Calculated properties

Within GGA-PBEsol, Ba₂LaS₆Ta (space group R3̄) (remark: without LO-TO splitting) is found to have a highest optical phonon frequency at Γ of 420 1/cm.

Re3Si (space group Pm-3n) was studied in GGA-PBEsol, where its mass per unit volume equals 17.31 g/cm^3, its average nearest-neighbor distance equals 2.485 Å, its unit cell dimension a equals 4.828 Å and its average nearest-neighbor distance at the 14-coordinate Re site equals 2.806 Å.

S₃SeTe₂Zr₃ (space group Cm) (biaxially strained by +3% in the (001) plane) was studied in HSE06+D3(BJ), where its calculated E_gap equals 0.66 eV.

Within HISS, CaPdRuSi₂ (space group I4̄m2) is found to have a mean density of states in a window of roughly ±0.2 eV centred on EF of 0.223 states/eV per atom, a VRH shear modulus G of 89.18 GPa, a modulus of elasticity (Hill average) of 218.8 GPa, an elastic modulus C11 of 262.0 GPa, an elastic modulus C12 of 98.08 GPa and an elastic modulus C13 of 72.20 GPa.

Rh2AgIn (space group P4/mmm) was studied in SCAN+rVV10, where its mean density of states in a window of roughly ±0.2 eV centred on EF equals 0.889 states/eV per atom and its average Fermi velocity equals 3.762 10⁵ m/s.

Within GGA-PBEsol, Ge₂Si₅Sn (space group Pmm2) (biaxially strained by -2.4% in the (100) plane) (remark: without LO-TO splitting) is found to have a highest optical phonon frequency at Γ of 483 1/cm.

Within HSE06+D3(BJ), S₃Zr (space group P2₁/m) (uniaxial strain ∥ [010]: +1.5%) is found to have a volume of 19.9 Å³/atom.

Within HSE06, Ba₂Br₆KNa (space group R3) (biaxially strained by +1.5% in the (0001) plane) is found to have a calculated smallest direct gap of 5.588 eV.